At the r²SCAN level, SrZn3Ag2 (P6/mmm) (on the lattice of SrAu3Ag2) shows a resistivity from phonons at 300 K (in the basal plane) of 23.86 μΩ cm, a resistivity from phonons at 300 K (along c) of 14.17 μΩ cm, an electron-phonon coupling constant λ of 0.696 and an electrons' mean free path at 300 K of 6.441 nm. According to GGA-PBEsol, Cu₄RbS₃ (P4/mmm) (same cell size and shape as KCu₄S₃) has a resistivity from phonons at 300 K (in the basal plane) of 40.86 μΩ cm, a resistivity from phonons at 300 K (along c) of 277.0 μΩ cm, an electron-phonon coupling constant λ of 0.225 and an electrons' mean free path at 300 K of 5.256 nm. At the GGA-PBEsol level, CuNiLaSi (P6̄m2) (same cell size and shape as SrNiCuSi) shows a resistivity from phonons at 300 K (in the basal plane) of 37.58 μΩ cm, a resistivity from phonons at 300 K (along c) of 134.2 μΩ cm, an electron-phonon coupling constant λ of 0.793 and an electrons' mean free path at 300 K of 3.204 nm. According to r²SCAN, Nb₂WV₂ (R3̄m) has a resistivity from phonons at 300 K (in the basal plane) of 27.60 μΩ cm, a resistivity from phonons at 300 K (along c) of 28.61 μΩ cm, an electron-phonon coupling constant λ of 1.007 and an electrons' mean free path at 300 K of 2.489 nm.